DFT results

InGa3Al2N6 (space group R3) (-3% biaxial strain in the (11-20) plane) was studied in HSE06@PBE, where its calculated Eg equals 3.39 eV.